Simulation summary

Within HSE06, TlNi3O6 (C2/m) is found to have a calculated band gap E_g of 0.00 eV.
Within TM, La3GaB (C2/m) is found to have a calculated band gap E_g of 0.00 eV.